formula, case, functional, remark, result
SiH2N(C(CH3)(NCH3))(CH3) adsorbed on a silicon-terminated CoSi2(111) slab, -, RPBE//rev-vdW-DF2, the same calculation in rev-vdW-DF2 missed its lab check, "E_f (vs. CH4(g), NH3(g), SiH4(g), H2(g)) 4.34 eV"
an O vacancy near the interface of SiO2 on Si3N4, "4.1 Å into the amorphous SiO2 from interface 2, at a site bonded to 2 Si, Fermi level at the VBM of amorphous Si3N4, against O2 molecules", HISS, one site in one model; not checked against measurements, formation energy (q = +1) 4.32 eV; formation energy (q = 0) 6.98 eV